DFT results

With HSE06, we obtain for the Y–Ta complex (Y(Zr)–Ta(Zr)) in m-zirconia (lowest formation energy configuration for each q) (remark: the supercell may bias an open shell's anisotropy; its two charges lie on unlike sites or axes; not checked against measurements) a thermodynamic transition level ε(0/-1) relative to the valence band maximum at a hydrostatic volumetric strain of -1.5% of 4.828 eV, a thermodynamic transition level ε(0/-1) relative to the valence band maximum at a hydrostatic volumetric strain of +1.5% of 4.773 eV, a (0/-1) charge transition level above the VBM at -2% biaxial strain in the (001) plane of 4.964 eV, a (0/-1) charge transition level above the VBM at +2% biaxial strain in the (001) plane of 4.673 eV, a defect level E(0/-1) − E_v, uniaxially stressed along [100] to -1% strain of 4.837 eV and a defect level E(0/-1) − E_v, uniaxially stressed along [100] to +1% strain of 4.744 eV.
Calculations on the Ga–Ga complex (Ga(Si)–Ga(Si)) in 4H-silicon carbide (#186) (lowest formation energy configuration for each q) with HSE06 (remark: the pair may not be bound; not checked against measurements) yield a thermodynamic transition level ε(-1/-2) relative to the valence band maximum at a hydrostatic volumetric strain of -1.5% of 1.103 eV, a thermodynamic transition level ε(-1/-2) relative to the valence band maximum at a hydrostatic volumetric strain of +1.5% of 1.075 eV, a (-1/-2) charge transition level above the VBM at -2% biaxial strain in the (001) plane of 1.141 eV, a (-1/-2) charge transition level above the VBM at +2% biaxial strain in the (001) plane of 0.890 eV, a (-1/-2) charge transition level above the VBM at -1% strain under uniaxial stress along [100], most favorable defect orientation of 1.112 eV and a (-1/-2) charge transition level above the VBM at +1% strain under uniaxial stress along [100], most favorable defect orientation of 1.063 eV.
Calculations on Os substituting for Ga (Os(Ga)) in wurtzite gallium nitride (lowest formation energy configuration for each q) with HSE06 (remark: not checked against measurements) yield a thermodynamic transition level ε(+1/0) relative to the valence band maximum at a hydrostatic volumetric strain of -1.5% of 2.883 eV, a thermodynamic transition level ε(+1/0) relative to the valence band maximum at a hydrostatic volumetric strain of +1.5% of 2.876 eV, a (+1/0) charge transition level above the VBM at -2% biaxial strain in the (001) plane of 2.850 eV, a (+1/0) charge transition level above the VBM at +2% biaxial strain in the (001) plane of 2.728 eV, a (+1/0) charge transition level above the VBM at -1% strain under uniaxial stress along [100], most favorable defect orientation of 2.804 eV and a (+1/0) charge transition level above the VBM at +1% strain under uniaxial stress along [100], most favorable defect orientation of 2.819 eV.
Calculations on the Ga–C complex (Ga(Si)–C(O)) in alpha-quartz silica (lowest formation energy configuration for each q) with HSE06 (remark: the supercell may bias an open shell's anisotropy; not checked against measurements) yield a thermodynamic transition level ε(0/-1) relative to the valence band maximum at a hydrostatic volumetric strain of -1.5% of 4.093 eV, a thermodynamic transition level ε(0/-1) relative to the valence band maximum at a hydrostatic volumetric strain of +1.5% of 3.911 eV, a (0/-1) charge transition level above the VBM at -2% biaxial strain in the (001) plane of 4.413 eV, a (0/-1) charge transition level above the VBM at +2% biaxial strain in the (001) plane of 3.490 eV, a (0/-1) charge transition level above the VBM at -1% strain under uniaxial stress along [100], most favorable defect orientation of 4.167 eV and a (0/-1) charge transition level above the VBM at +1% strain under uniaxial stress along [100], most favorable defect orientation of 3.936 eV.